DFT results

PET-MAD-S 1.6 (machine-learned potential) run on Al6 As2 N3 P1 (space group Cm) finished: ΔEf = -0.8 eV/atom
GGA-PBEsol run on Ag2Cu7Sn3 (space group P3m1) finished: ΔEf = 0.1 eV/atom
LDA run on Ge2 S1 Se5 Sn1 (space group Cm) (remark: doubtful: it includes the strain energy of another functional's geometry) finished: ΔEf = -0.3 eV/atom
r²SCAN run on AlB2-type CrB2 (remark: doubtful) finished: ΔEf = -0.3 eV/atom; vs measured: formation enthalpy -30 kcal/mol (298 K)
rVV10 run on Al1 As1 C2 Mn4 (space group P-6m2), ferromagnetic order (remark: doubtful: it includes the strain energy of another functional's geometry) finished: ΔEf = -0.1 eV/atom
r²SCAN run on CuSbTe2 (space group Cmmm) finished: ΔEf = 0.1 eV/atom
r²SCAN run on Al1 Ca2 Nb1 O6 (space group C2/m) finished: ΔEf = -3.3 eV/atom
PET-MAD-S 1.6 (machine-learned potential) run on Al5NPAs3 (space group R3m) finished: ΔEf = -0.6 eV/atom
HSE run on Al6 Ni5 (space group Immm) (remark: doubtful: it includes the strain energy of another functional's geometry) finished: ΔEf = -0.7 eV/atom
PET-MAD-S 1.6+D3(BJ) (machine-learned potential) run on As2 Ba3 S8 (space group P-3m1) finished: ΔEf = -1.4 eV/atom
r²SCAN run on ordered Hf0.5Zr0.5Ta0.5Nb0.5Sn (space group Aem2) finished: ΔEf = -0.4 eV/atom
GGA-PBEsol run on Al3 As6 Ga4 N1 (space group R3m) finished: ΔEf = -0.3 eV/atom